First-principles data

K2NiF4-type Sr2TiO4(001), film 6.3 angstroms in thickness; WC; CBM depth below vacuum: 1.65 eV
ordered BiSbS1.5Te1.5 (Cm), 2D sheet, 2-layer-thick film; DFT (LDA); CBM depth below vacuum: 5.07 eV
BiSbTe3 (R3m), sheet, 1 layer; r2SCAN+D3(BJ) (remark: doubtful); CBM depth below vacuum: 4.19 eV
ordered Zr0.5Ti0.5O2(001) (C2/m), film 7.2 angstroms in thickness; DFT-PBEsol; CBM depth below vacuum: 3.33 eV
ordered Sn0.5Si0.5O2(100) (P-421m), film 6.8 angstroms in thickness; HSE06+D3(BJ)-ATM; CBM depth below vacuum: 5.21 eV
SnSi3 (Fmm2), (010) surface, 19.2 Å film, hydrogen-capped; DFT-PBEsol; CBM depth below vacuum: 3.97 eV
hexagonal GaTe, 2D sheet, 4-layer-thick film; PBE+D3(BJ); CBM depth below vacuum: 4.22 eV
ordered AlP0.5Sb0.5(11-20) (R3m), film 6.2 angstroms in thickness; r2SCAN+D3(BJ); CBM depth below vacuum: 4.97 eV
wurtzite GeC(10-10), hydrogen-terminated film, 11.3 Å thick; HSE06@PBE; CBM depth below vacuum: 1.42 eV
Al3PAs2(010) (Cc), film 11.9 angstroms in thickness; HSE06@PBE; CBM depth below vacuum: 4.17 eV
cubic Ag2O (Pn-3m), (111) surface, 8.1 Å film; DFT (LDA); CBM depth below vacuum: 4.93 eV
wurtzite AlN(11-20) (P63mc), film 7.8 angstroms in thickness; DFT (LDA); CBM depth below vacuum: 3.07 eV; vs experiment: AlN (wurtzite, P63mc): electron affinity 1.9 eV (298 K)
NaBiS2(11-20) (R-3m), film 6.1 angstroms in thickness; revPBE; CBM depth below vacuum: 3.83 eV
Cu2WP2Cl2, Ta-on-W substitution (TaW) in a sheet, sublattice concentration 1/4; DFT-HSE06 (remark: doubtful); CBM depth below vacuum: 4.00 eV
ordered Mg0.5Zn0.5F2(100) (P-421m), film 9.5 angstroms in thickness; DFT-PBE; CBM depth below vacuum: 4.36 eV
ordered Sb2S0.5Se1.5Te (Cm), 2D sheet, 2-layer-thick film; rev-vdW-DF2 (remark: doubtful); CBM depth below vacuum: 5.56 eV
TiSn2S6 (C2/m), sheet, 1 layer; r2SCAN+D3(BJ); CBM depth below vacuum: 5.81 eV
YNbO4(001) (P2/c), film 10.6 angstroms in thickness; HSE06@PBE; CBM depth below vacuum: 2.88 eV
ScGe2SbSe5 (P3m1), 2D sheet, 1 layer thick; vdW-DF-C09 (remark: doubtful); CBM depth below vacuum: 4.15 eV
InSbTe3 (R3m), 2D sheet, 1 layer thick; PBE+D3(BJ) (remark: doubtful); CBM depth below vacuum: 4.51 eV
In4Ga2TeSe5 (Cm), sheet, 1 layer; r2SCAN+rVV10; CBM depth below vacuum: 4.25 eV
Sr2HfSnO6(100) (I4/m), film 11.4 angstroms in thickness; revPBE; CBM depth below vacuum: 2.81 eV
HfMoO5(100) (Pmn21), film 9.6 angstroms in thickness; PBE0@PBE; CBM depth below vacuum: 4.61 eV
ordered In0.2Ga0.4Al0.4P(100) (Imm2), film 3.9 angstroms in thickness; SCAN; CBM depth below vacuum: 3.68 eV